| crystal | space group | system | functional | lowest optical phonon at the zone centre (negative if imaginary) [cm⁻¹] |
|---|---|---|---|---|
| 1T-PtSe2 | P-3m1 | - | LDA | 164.8 |
| CuAu-ordered CuInS2 | P-4m2, tetragonal | - | PBEsol | 61.90 |
| Ga3PAsSb | P3m1, trigonal | - | PET-OMAD-S (machine-learned potential) | 46.57 |
| MnFe2Pt4Ni5 | Pmm2, orthorhombic | - | SevenNet-l3i5 (machine-learned potential) | 55.78 |
| Ga4TeSeS2 | P3m1 | -3.6% biaxial strain in the (0001) plane | PBE+D3(BJ) | 21.47 |
| As2Te3 | - | sheet, uniaxial strain ε_xx = -0.75%, x ∥ shortest lattice vector | PBEsol | 36.67 |
| RhPtAl2 | P4/mmm, tetragonal | - | PET-OMat-S (machine-learned potential) | 96.66 |
| Mg2SSe | P-4m2 | - | LDA | 96.88 |